Computed values

compound & symmetry & functional & result \\
\hline
intermetallic Pd$_{2}$Au$_{2}$Zn$_{5}$ & P$\bar{1}$ & DFT-r2SCAN & interband imaginary permittivity ε″ at 0.5 eV 92; interband imaginary permittivity ε″ at 0.75 eV 43; interband imaginary permittivity ε″ at 1 eV 30; interband imaginary permittivity ε″ at 1.25 eV 23; interband imaginary permittivity ε″ at 1.5 eV 20; interband imaginary permittivity ε″ at 2 eV 11 \\
InSnSe2 & I4mm & r2SCAN+rVV10 & interband imaginary permittivity ε″ at 3 eV 19; interband imaginary permittivity ε″ at 5 eV 6.9 \\
intermetallic MgNbCo$_{2}$ & P4/mmm & DFT-r2SCAN & interband imaginary permittivity ε″ at 3 eV 21; interband imaginary permittivity ε″ at 5 eV 10 \\
intermetallic HfMn$_{2}$ & P6$_{3}$/mmc & DFT-r2SCAN & interband imaginary permittivity ε″ at 3 eV 15; interband imaginary permittivity ε″ at 5 eV 8.5 \\
intermetallic Ti$_{2}$Au$_{6}$Al & P4$_{2}$/mnm & DFT-r2SCAN & interband imaginary permittivity ε″ at 0.5 eV 68; interband imaginary permittivity ε″ at 0.75 eV 49; interband imaginary permittivity ε″ at 1 eV 34; interband imaginary permittivity ε″ at 1.25 eV 24; interband imaginary permittivity ε″ at 1.5 eV 21; interband imaginary permittivity ε″ at 2 eV 14 \\
Ni8B2As & C2/m & DFT-r2SCAN & interband imaginary permittivity ε″ at 3 eV 12; interband imaginary permittivity ε″ at 5 eV 7.6 \\
Cr$_{2}$GeC MAX phase & - & DFT-r2SCAN & interband imaginary permittivity ε″ at 3 eV 13; interband imaginary permittivity ε″ at 5 eV 11 \\
La2Rh3ZnAs4 & P-4m2 & DFT-r2SCAN & interband imaginary permittivity ε″ at 3 eV 13; interband imaginary permittivity ε″ at 5 eV 9.0 \\
intermetallic CaRuZn & Imma & DFT-r2SCAN & interband imaginary permittivity ε″ at 0.5 eV 44; interband imaginary permittivity ε″ at 0.75 eV 44; interband imaginary permittivity ε″ at 1 eV 41; interband imaginary permittivity ε″ at 1.25 eV 31; interband imaginary permittivity ε″ at 1.5 eV 21; interband imaginary permittivity ε″ at 2 eV 19 \\
intermetallic SrLa$_{2}$ & P$\bar{3}$m1 & DFT-r2SCAN & interband imaginary permittivity ε″ at 3 eV 6.5; interband imaginary permittivity ε″ at 5 eV 1.8 \\
palladium gallium antimonide (Pd$_{6}$GaSb$_{2}$) & P$\bar{6}$2m & DFT-r2SCAN & interband imaginary permittivity ε″ at 3 eV 11; interband imaginary permittivity ε″ at 5 eV 6.9 \\
Ca5Ge5Si2 & C2/m & DFT-r2SCAN & interband imaginary permittivity ε″ at 0.5 eV 23; interband imaginary permittivity ε″ at 0.75 eV 22; interband imaginary permittivity ε″ at 1 eV 21; interband imaginary permittivity ε″ at 1.25 eV 17; interband imaginary permittivity ε″ at 1.5 eV 16; interband imaginary permittivity ε″ at 2 eV 19 \\
intermetallic Cu$_{5}$AuZn$_{6}$ & Cmmm & DFT-r2SCAN & interband imaginary permittivity ε″ at 3 eV 9.8; interband imaginary permittivity ε″ at 5 eV 5.5 \\
Nb$_{12}$Ge$_{3}$As & Pmmm & DFT-r2SCAN & interband imaginary permittivity ε″ at 3 eV 21; interband imaginary permittivity ε″ at 5 eV 11 \\
Ni5Ga2Ge & I4/mmm & DFT-r2SCAN & interband imaginary permittivity ε″ at 0.5 eV 59; interband imaginary permittivity ε″ at 0.75 eV 69; interband imaginary permittivity ε″ at 1 eV 65; interband imaginary permittivity ε″ at 1.25 eV 43; interband imaginary permittivity ε″ at 1.5 eV 28; interband imaginary permittivity ε″ at 2 eV 16 \\
Co2NiRh5 & I4/mmm & DFT-r2SCAN & interband imaginary permittivity ε″ at 3 eV 15; interband imaginary permittivity ε″ at 5 eV 5.1 \\